Formula & Case & Functional & Remark & Result \\
\hline
free-standing (111) slab of monoclinic (P21/c) HfO2 with 6 cation layers & 2 substitutional Al (surface-layer Hf site) and 1 V_O per 49 Å² supercell, clean slab & one-shot HSE06 on r²SCAN+rVV10 orbitals and geometries & the same calculation in r2SCAN+rVV10 missed its lab check & Al segregation energy ΔE_seg (mid-film reference, negative when energetically preferred) -0.940 eV per Al \\
reaction (Cp)* → cyclo[CCHCHCHCH]* + H* on Al/Cu-terminated θ-CuAl2(101) & - & rev-vdW-DF2 & this method missed its lab check & forward activation barrier from the adsorbed reactant 1.46 eV \\
reaction Ir(EtCp)(chd)* + O* → Ir(cyclo[C(CHCH3)CHCHCHCH])(chd)* + OH* on Ir(211) precovered with 7.7 O per nm² & 1.82 nm² cell, chd: 1,3-cyclohexadiene & optB88-vdW//rev-vdW-DF2 & the same calculation in rev-vdW-DF2 missed its lab check on clean surfaces' barriers; an adsorbate's ring lies on the surface, and has nearly left its metal & activation barrier with respect to the separately adsorbed reactants 1.46 eV \\
polar orthorhombic (Pca21) HfO2 with N on 1.56% of the anion sites and H on 1.56% of the anion sites & zero stress, Hf32O62NH supercell, homogeneous switching with the polar and spacer layers exchanging roles & r²SCAN+rVV10 & not checked against measurements; another path to the same state is lower & ΔE_sw (switching barrier) 104.2 meV per formula unit \\
Zr solute atom at the Σ3 (112) symmetric tilt grain boundary about [1-10] in fcc Al & Γ = 1/0.78 atoms/nm² & PBEsol & only its sign in r2SCAN was checked against measurements; may depend on the cell's size & change in ideal work of separation per segregant atom, Rice-Wang thermodynamic model, segregant remaining at its as-fractured site (negative if embrittling) 0.95 eV \\
a-GaZnO (Ga:Zn = 5:1) & O atom (bonded to 2 Ga and 1 Zn; 1.61 Å from the defect) at interstitial H (charge -1; as a hydroxyl; nearest metals Ga at 2.4 Å, Ga at 2.5 Å, Ga at 2.5 Å, Ga at 2.6 Å and Zn at 2.6 Å) & r2SCAN & such values missed their lab check; a learned potential made the glass; metals trap two of the electrons; includes a lasting rearrangement of the glass & nuclear quadrupole coupling constant C_Q of ¹⁷O 4.17 MHz; quadrupole asymmetry parameter η 0.74 \\
fluorinated rutile SnO2(110), with 9.3 F per nm² & reaction Sn* + TMEDA(g) → Sn(TMEDA)* (TMEDA = tetramethylethylenediamine) at a top Sn atom (originally bonded to 5 O and 1 F), 1.29 nm² cell & rev-vdW-DF2//r²SCAN+rVV10 & not checked against measurements; a state may be metastable; its electronic state is in doubt; sensitive to the slab's thickness & reaction energy for uptake of the ligand -0.25 eV \\
AlN & complex formed by a Mg-on-Al substitution and a Si-on-Al substitution, charge +1, spin 1/2, about C1 symmetry, nucleus: Al with 4 N at 1.87 to 1.91 Å, 1.91 Å from the atom with the most spin & r²SCAN on HSE06 geometries & the isotropic part lacks core polarization & a_iso(²⁷Al) -21.8 MHz; b(²⁷Al) = (A_∥ − A_iso)/2 0.61 MHz \\